compound; symmetry; case; theory; remark; result
Ba2IrO6Sc; Fm-3m; Br-for-O substitution (Br_O), 1 out of 18; r2SCAN; -; "density of states within about 0.4 eV of the Fermi level 0.259 states/eV per atom; spin polarisation near the Fermi level -72.11 %; net spin moment of the cell 5 μB; largest spin moment on one atom 0.857 μB"
WMo2Ge3Si3; Cm; Nb substituting for Mo (next to 6 Ge and 4 Si), 1 in 6; HSE06; -; density of states within about 0.4 eV of the Fermi level 0.161 states/eV per atom
Ga3RhY2; P6_3/mmc; -; r2SCAN; -; density of states within about 0.4 eV of the Fermi level 0.569 states/eV per atom
famatinite-type Cu3SbSe4; -; As-for-Sb substitution (As_Sb), 1 out of 4; r2SCAN; -; density of states within about 0.4 eV of the Fermi level 0.343 states/eV per atom
Mo4Se10Ta; P1; vanadium-for-Mo substitution (site 3 of 4), 1 out of 8; rVV10; -; "density of states within about 0.4 eV of the Fermi level 0.387 states/eV per atom; spin polarisation near the Fermi level -1.88 %; net spin moment of the cell 0.961 μB; largest spin moment on one atom 0.524 μB"
S2Ta; R-3m; vanadium-for-Ta substitution, 1 out of 8; rVV10; doubtful; "density of states within about 0.4 eV of the Fermi level 0.479 states/eV per atom; net spin moment of the cell 2.335 μB; largest spin moment on one atom 1.582 μB"
Al3Ta2Zn3; Pmmm; Ga-for-Zn substitution (Ga_Zn) (next to 4 Al, 4 Ta and 4 Zn), 1 out of 12; HISS; -; density of states within about 0.4 eV of the Fermi level 0.254 states/eV per atom
AuPd6Pt; P4/mmm; Cu-for-Pt substitution (Cu_Pt), 1 out of 4; HSE06; -; density of states within about 0.4 eV of the Fermi level 1.022 states/eV per atom
CuHf4Rh; P4/mmm; -; HSE12; -; density of states within about 0.4 eV of the Fermi level 0.431 states/eV per atom
AlCo2Mn; P4/mmm; -; r2SCAN; -; "density of states within about 0.4 eV of the Fermi level 0.642 states/eV per atom; spin polarisation near the Fermi level 24.47 %; largest spin moment on one atom 3.033 μB"
AsFe2Ni9; P4/mmm; Sn-for-As substitution (Sn_As), 1 out of 4; r2SCAN; -; "density of states within about 0.4 eV of the Fermi level 0.633 states/eV per atom; spin polarisation near the Fermi level -48.89 %; net spin moment of the cell 46.79 μB; largest spin moment on one atom 3.261 μB"
SnTa3; Pm-3n; Bi-for-Sn substitution (Bi_Sn), 12.5% Bi doping; HSE06; -; density of states within about 0.4 eV of the Fermi level 0.733 states/eV per atom